DFT results

compound	symmetry	case	functional	result
Ga2AlP3	I-4m2	on the lattice of Ga2AlAs3	r2SCAN	elastic Debye temperature 455.0 K
Cd₂SSe	P3m1	-	GLLB-SC	calculated band gap 1.73 eV